DFT results

Crystal & System & Functional & Remark & Result \\
\hline
bare Co(0001) & As atom (bonded to 3 Co of the surface) of reacted AsH3 (split into As (on Co) and 3 × H (on Co)), coverage 1.19 per nm² & PBEsol ΔSCF on r2SCAN+rVV10 geometries & not checked against measurements; other products may be lower & shift in As 3d5/2 core ionisation energy (binding energy plus adsorbate-free surface work function) relative to arsenic attached to 3 H in AsH$_3$ gas -3.47 eV \\
clean Si(001)-2×1 & band of the symmetric C-H stretch of CH3 bonded to Si (one mode per cell) at the reacting site after the step SiH3CH3(g) → SiH2CH3* + H* (at neighbouring atoms of two dimers in one row (bare Ge and bare Ge)), 2.4 nm² cell & r2SCAN+rVV10 & not checked against measurements; this method's intensities are noisy on Si and Ge, and weak ones by twofold or more; the product may have lower forms & infrared intensity per cell for polarization perpendicular to the surface 0.1 km/mol \\